Relaxed structures from a DFT study of O on N's site next to Si on Al's site in AlN (P63mc)

They can include metastable forms, forms that only their symmetry keeps from distorting, and reference structures, such as a clean host or a free molecule. Many lattices were held, and may come from another functional. Learned potentials proposed many of the starting structures, and made any amorphous part.

A supercell with the defect (79 Al, 79 N, 1 O and 1 Si atoms, charge -1, net moment 1 μB), relaxed in HSE06:
160
Lattice="-12.4285 0 0 6.2142 -5.3817 9.9579 -1.5536 13.4542 0" pbc="T T T"
Al -9.327 1.799 0.011
Al -6.228 1.805 0.021
Al -3.106 1.802 0.01
Al -7.776 4.494 0.01
Al -4.661 4.488 0.01
Al -1.552 4.488 0.001
Al -6.211 7.175 0.005
Al -3.098 7.175 0.002
Al -10.879 9.861 0.001
Al -1.549 9.858 -0.001
Al -12.436 12.553 0.002
Al -9.337 12.558 0.021
N -10.884 4.419 1.8
N -9.269 7.214 1.801
N -10.876 -0.908 1.903
N -7.78 -0.904 1.918
N -4.663 -0.888 1.903
N -1.555 -0.906 1.894
N -9.323 1.793 1.907
N -6.224 1.799 1.918
N -3.102 1.805 1.912
N -0.003 1.775 1.887
N -7.78 4.493 1.912
N -4.658 4.486 1.911
N -1.547 4.499 1.903
N 0.051 7.146 1.901
N -6.206 7.172 1.903
N -3.084 7.174 1.904
N -1.542 9.848 1.903
N -10.886 9.85 1.903
N -7.757 9.874 1.89
N -4.657 9.868 1.89
Al -10.778 6.222 2.297
Al -10.873 0.889 2.491
Al -7.778 0.896 2.504
Al -4.661 0.908 2.491
Al -1.552 0.891 2.486
Al -9.338 3.598 2.532
Al -6.222 3.6 2.502
Al -3.093 3.605 2.507
Al 0.005 3.575 2.46
Al -7.781 6.29 2.531
Al -4.649 6.286 2.498
Al -1.518 6.296 2.522
Al 0.002 8.93 2.522
Al -9.311 8.97 2.461
Al -6.21 8.967 2.485
Al -3.106 8.969 2.491
Al -10.885 11.638 2.506
Al -1.553 11.646 2.487
Al -7.768 11.661 2.489
Al -4.664 11.66 2.484
O -10.187 5.877 3.911
N 0.015 3.57 4.345
N -9.307 8.965 4.346
N -9.337 -1.852 4.406
N -6.212 -1.799 4.39
N -3.112 -1.784 4.386
N -0.008 -1.804 4.388
N -7.765 0.87 4.4
N -4.652 0.912 4.393
N -1.548 0.9 4.386
N 1.557 0.867 4.391
N -9.319 3.528 4.428
N -6.206 3.592 4.397
N -3.067 3.627 4.406
N -7.723 6.306 4.426
N -4.641 6.291 4.396
N -1.517 6.375 4.426
N -0.069 8.896 4.427
N -6.208 8.977 4.385
N -3.132 8.987 4.392
Al -7.782 -0.929 4.973
Al -4.664 -0.889 4.971
Al -1.553 -0.894 4.968
Al 1.551 -0.925 4.982
Al -9.321 1.771 4.992
Al -6.22 1.795 4.974
Al -3.091 1.82 4.969
Al 0.017 1.796 4.961
Al -7.784 4.496 4.972
Al -4.648 4.498 4.976
Al -1.468 4.554 4.986
Al 1.509 4.577 4.956
Al -9.433 7.167 4.955
Al -6.202 7.184 4.99
Al -3.103 7.203 4.99
Al -7.773 9.849 4.962
Al 1.533 9.759 4.993
Al -4.673 9.877 4.978
Al -1.579 9.856 4.991
Si 0.147 7.096 5.162
N -6.227 -3.601 6.867
N -3.118 -3.584 6.878
N -0.027 -3.566 6.895
N 3.093 -3.596 6.897
N -7.776 -0.906 6.874
N -4.665 -0.899 6.874
N -1.557 -0.889 6.865
N 1.547 -0.901 6.886
N -6.213 1.789 6.876
N -3.102 1.801 6.873
N 0.01 1.803 6.865
N 3.11 1.776 6.894
N -7.761 4.478 6.882
N -4.662 4.49 6.877
N -1.544 4.502 6.889
N 1.57 4.487 6.885
N -9.322 7.158 6.885
N -6.213 7.181 6.894
N -3.134 7.186 6.893
N -0.101 7.237 6.972
Al -6.226 -1.807 7.446
Al -1.542 0.904 7.446
Al -3.102 3.603 7.446
Al 1.518 6.296 7.425
Al -3.103 -1.792 7.452
Al -0.013 -1.779 7.478
Al 3.103 -1.799 7.468
Al -7.765 0.888 7.465
Al -4.657 0.899 7.452
Al 1.554 0.897 7.472
Al -6.213 3.587 7.459
Al 0.013 3.6 7.46
Al 3.113 3.584 7.456
Al -7.772 6.273 7.457
Al -4.674 6.281 7.476
Al -1.604 6.284 7.504
Al 3.095 8.95 7.463
Al -6.222 8.97 7.468
Al -3.122 8.976 7.483
Al -0.031 9.015 7.509
N -6.231 -1.808 9.34
N -3.094 -1.801 9.343
N -1.535 0.894 9.338
N -3.106 3.608 9.341
N -4.662 -4.485 9.37
N -1.561 -4.484 9.384
N 1.543 -4.462 9.403
N 4.651 -4.49 9.368
N -0.006 -1.785 9.381
N 3.106 -1.788 9.373
N -4.648 0.891 9.355
N 1.559 0.897 9.374
N 4.671 0.895 9.366
N -6.211 3.58 9.363
N 0.001 3.586 9.364
N 3.111 3.584 9.368
N -7.77 6.272 9.371
N -4.668 6.276 9.378
N -1.572 6.284 9.396
N 1.536 6.285 9.353
Al -6.221 -3.597 9.949
Al -4.662 -0.93 9.896
Al -6.204 1.788 9.948
Al -3.077 1.811 9.896
Al 1.556 4.489 9.942
Al 3.097 7.166 9.944
Al -1.551 4.486 9.953
Al -0.009 7.183 9.956
